Calculated properties

crystal; symmetry; system; method; remark; result
gaseous B(OEt)3; -; name: triethoxyborane (TEB); ωB97M-V without VV10//ωB97X-D3(BJ); -; dipole moment 0.32 D
Co(CH₂CHCH)(ads) on CoSi₂(111) with Si termination; -; -; RPBE//rev-vdW-DF2; the same calculation in rev-vdW-DF2 missed its lab check; formation energy (against Co(s), CH4(g) and H2(g)) 3.29 eV
TaHCp2(NH) adsorbed on N-terminated ε-TaN(10-11); -; -; rev-vdW-DF2; -; "shortest bond from adsorbate Ta to surface N 2.04 Å; shortest bond from adsorbate Ta to surface Ta 2.94 Å; shortest bond from adsorbate C to surface Ta 2.16 Å; shortest bond from adsorbate N to surface Ta 2.17 Å; longest C-C bond length within the adsorbate 1.54 Å; longest Ta-C bond length within the adsorbate 2.60 Å"
an isolated pair of neutral P and Bi atoms; -; lowest electronic state found, head-on collision, by centre-of-mass energy; scalar-relativistic LDA; "not checked against measurements; lacks spin-orbit coupling, which matters here"; "distance of closest approach (at 1 eV) 1.769 Å; distance of closest approach (at 3 eV) 1.712 Å; distance of closest approach (at 10 eV) 1.579 Å; distance of closest approach (at 30 eV) 1.377 Å; distance of closest approach (at 100 eV) 1.096 Å"
one Co atom on free-standing pristine monolayer 1H-NbS2; -; where it lands, in a periodic sheet of 48 atoms; rev-vdW-DF2; -; work function (on the atom's side) 6.01 eV
wurtzite aluminium nitride; P6₃mc; aluminum antisite on the nitrogen site, charge 0, spin 1, about C3v symmetry, nucleus: N with 4 Al at 1.87 to 1.92 Å, 3.17 Å from the atom with the most spin, mean of 6 alike; DD-PBE0 on HSE06 geometries; -; "isotropic ¹⁴N hyperfine coupling a 8.79 MHz; axial ¹⁴N hyperfine coupling b (A∥ = a + 2b) 1.56 MHz; net spin on the atom (in its Voronoi cell) 0.063 electrons"
gas-phase reaction TiCp2Me2 + HF → TiCpMe2F + CpH; -; -; PBE0-D3(BJ); "not checked against measurements; the barrier from the reactants' complex may be much higher"; "activation enthalpy at 298 K (one step, from separated reactants) 63.0 kJ/mol; activation entropy at 298 K and 1 bar (one step, from separated reactants) -134 J/(mol K)"
a Si dangling bond (backed by two O and one Si) near the interface of SiO2 on Si(001) (model 2); -; 0.9 Å into the amorphous SiO2 from interface 1; DFT-HSE06; one site in one model; "net spin moment (charge state -1) 0.00 μB; length of the Si atom's shortest bond, to O (charge state -1) 1.687 Å; intrinsic atomic orbital (IAO) charge of the Si atom (charge state -1) 0.73 e"
cubic nickel monoaluminide (NiAl); Pm3̄m; palladium substitutional on aluminum, chemical-potential range limited by precipitation of the pure elements or by vacancies forming spontaneously, without other compounds as competing phases; DFT-r2SCAN; not checked against measurements; "solution energy (Ni-rich, Pd from bulk Pd) -0.33 eV; solution energy (Al-rich, Pd from bulk Pd) 0.72 eV"
amorphous In-Ga-Zn-O (In:Ga:Zn = 2:1:1); -; "O atom (bonded to 3 In; 3.27 Å from the defect) at an O vacancy holding one H (charge +1; as H on metal; the missing O was bonded to 1 In, 1 Ga and 1 Zn; nearest metals Ga at 1.8 Å, In at 2.3 Å, Zn at 2.6 Å, Ga at 3.3 Å and Zn at 3.5 Å)"; LAK on r2SCAN geometries; "such values missed their lab check; a learned potential made the glass"; quadrupole coupling C_Q of ¹⁷O 4.07 MHz
the reaction Al(CH3)* → Al* + CH3* on Mo(111); -; -; rev-vdW-DF2; this method missed its lab check; activation barrier from the adsorbed reactant 0.26 eV
the reaction AlH(EtCp)* → Al(EtCp)* + H* on Al/Co-terminated CoAl(110); -; -; rev-vdW-DF2; this method missed its lab check; activation barrier from the adsorbed reactant 0.02 eV
low-density a-InGaZnO₄ (ρ = 4.75 g/cm³); -; "O atom (neighbours Zn at 1.90 Å (which has 4 O), In at 2.05 Å (4 O), In at 2.10 Å (5 O); 2.63 Å from the defect) at interstitial H (charge 0; as H on metal; nearest metals In at 1.8 Å, Ga at 3.0 Å, Ga at 3.6 Å, Zn at 3.6 Å and Zn at 4.3 Å)"; HSE06 on r2SCAN geometries; "a learned potential made the glass; the structure isn't a minimum in HSE06; this form is never the stable one in HSE06"; "net s spin on the atom (in its PAW sphere) 0.005 electrons; net p spin on the atom (in its PAW sphere) 0.150 electrons"
Cl-covered Si(001)-2×1; -; "reaction SiH4(g) + Cl* → SiH3* + HCl(g) (exchange with a surface group; the two bonds swap partners) at a surface Si atom, 2.36 nm² cell"; transition-state theory on RPBE//r2SCAN+rVV10; "not checked against measurements; other bonds change too"; "log10 of the rate of crossing the barrier in s⁻¹ (from the gas at 1 Torr, per free site, 400 °C) -16.9; log10 of the rate of crossing the barrier in s⁻¹ (from the gas at 1 Torr, per free site, 600 °C) -12.3; log10 of the rate of crossing the barrier in s⁻¹ (from the gas at 1 Torr, per free site, 800 °C) -9.3; log10 of the rate of crossing the barrier in s⁻¹ (from the gas at 1 Torr, per free site, 1000 °C) -7.2"
Cl on O's site in amorphous Ga-Zn oxide (Ga:Zn = 1:5); -; charge +1, as a chloride ion, with Cl bonded to Zn at 2.23 Å, Zn at 2.48 Å, Zn at 2.74 Å, Zn at 2.76 Å, Zn at 2.80 Å; DFT-r2SCAN; a learned potential made the glass; "highest harmonic wavenumber of the defect's atoms, with the host held 283 cm-1; Bader charge of that Cl -0.65 e"
reaction TiCp(NH)* → TiCpN* + H* on N/Ti-terminated TiN(100); -; -; RPBE//rev-vdW-DF2; the barrier may be too low, as DFT didn't follow the whole path; activation barrier from the adsorbed reactant 1.19 eV